DFT results

compound & symmetry & method & remark & heat of formation [eV atom⁻¹] \\
\hline
K2MgCl2I2 & I4/mmm, No. 139 & SevenNet-0 (machine-learned potential) & - & -1.75 \\
Sr3MgO & Pm-3m, No. 221 & AM05 & - & -1.15 \\
Co3Pt6CuNi2 & C2/m, No. 12 & DFT-PBEsol & - & -0.04 \\
In3SbP3As & Amm2, No. 38 & DFT (LDA) & doubtful: it includes the strain energy of another functional's geometry & -0.02 \\
TaW5Ti2 & I4/mmm & DFT-HSE06 & - & 0.04 \\
LaAuSeTe & R-3m & SevenNet-l3i5 (machine-learned potential) & - & -1.20 \\
TaRuIrCo & Pmmm & DFT-PBEsol & - & -0.39 \\
Cd2Hg2ZnTe5 & R3m & r²SCAN+rVV10 & - & -0.36 \\
CsNaC2 & Pmmn, No. 59 & DFT-PBEsol & - & 0.28 \\
Mg3Pt2AuGa3 & P-62m, No. 189 & DFT-r2SCAN & - & -0.62 \\
LiLuRuH6 & F-43m, No. 216 & r²SCAN+D3(BJ)-ATM & - & -0.63 \\
Sc2InAlGaN5 & Cm, No. 8 & r²SCAN+D3(BJ)-ATM & doubtful: it includes the strain energy of another functional's geometry & -1.15 \\